[harmonic transition-state theory on optB88-vdW//rev-vdW-DF2] elementary step CH3C* → CH3* + C* on CoAl(110) with mixed Al/Co termination (remark: the same calculation in rev-vdW-DF2 missed its lab check on barriers): log10 of the forward rate coefficient in s⁻¹ at 200 °C = -4.2, log10 of the forward rate coefficient in s⁻¹ at 300 °C = -1.2, log10 of the forward rate coefficient in s⁻¹ at 400 °C = 0.9
[r2SCAN+rVV10] clean tungsten (110) surface, tetrakis(tert-butoxo)hafnium adsorbed on a full inhibitor layer of butanal (bound by butanal → C4H7O* + ½ H2; 4.0 per nm²), supercell area of 1.48 nm² (remark: not checked against measurements): adsorption energy of the intact molecule, negative when bound = -0.79 eV
[HSE06] Si dangling bond back-bonded to two N and one O near the Si2N2O/Si(001) interface, 3.5 Å into the amorphous Si2N2O from interface 1, total charge 0, reaction: Si-H + H2O → Si-OH + H2 (remark: one path at one site in one model; not checked against measurements): E_rel of the initial state (ref. charge-neutral passivated site alone and free H2O) = 0.29 eV, transition-state energy relative to the isolated neutral passivated site and gas-phase H2O = 2.00 eV, energy of the final state with respect to the neutral passivated site alone and a free H2O molecule = 0.21 eV
[transition-state theory on ωB97M(2)//ωB97M-V] gas-phase reaction GeH3Br → GeH2 + HBr (remark: not checked against measurements; the saddle lies below the separated products): log10(k∞/s⁻¹) at 200 °C = -10.9, log10(k∞/s⁻¹) at 300 °C = -6.5, log10(k∞/s⁻¹) at 400 °C = -3.4
[B2GP-PLYP-D3(BJ)//ωB97X-D3(BJ)] TaCl5⁺ + PH3 + 2e⁻ channel in electron ionization of gas-phase TaCl5(PH3) (remark: not checked against measurements): 0 K thermochemical limit for the reaction = 11.01 eV
[vdW-DF2] (1,3-cyclohexadiene)(methylcyclopentadienyl)iridium adsorbed on bare Ir(111), coverage 0.98 per nm², intact (remark: the same calculation in r2SCAN+rVV10 missed its lab check; partly dissociated, with a bond stretched by over 18%): adsorption energy, negative when adsorption is favourable = -1.69 eV
[r2SCAN+rVV10] adsorbate-free Ru(0001), band of the Ru-O stretch of O bonded to Mo and Ru (one mode per cell) at the reacting site after the step MoO2Cl2 → MoOCl2* + O*, simulation cell of 1.0 nm² (remark: such values missed their lab check in r2SCAN+rVV10; the product may have lower forms): harmonic vibrational wavenumber ν̃ = 367 cm-1
[scalar-relativistic Hartree-Fock] free pair of neutral lithium and mercury atoms, lowest-lying state found, unrestricted orbitals (remark: unlike r2SCAN's): number of excess majority-spin electrons at a distance of 0.35 Å = 3, number of excess majority-spin electrons at a distance of 0.4 Å = 3, number of excess majority-spin electrons at a distance of 0.6 Å = 3, number of excess majority-spin electrons at a distance of 0.7 Å = 3, number of excess majority-spin electrons at a distance of 0.8 Å = 3